Computed values

pristine (111) facet of Cu, ordered monolayer of the thiol C7H8S (R-SH → RS* + ½ H2, R = benzyl), 5.21 molecules/nm², 2 per cell / optB88-vdW on rev-vdW-DF2 geometries (remark: not checked against measurements; noisy by about 0.05 eV) / Φ_bare: 5.08 eV